First-principles data

* GaB5P6 (space group P3m1, trigonal): MACE-MPA-0 (machine-learned potential) bulk modulus B 132 GPa
* W2RuIr intermetallic (space group C2/m, monoclinic): r²SCAN formation energy from the elements -0.10 eV per atom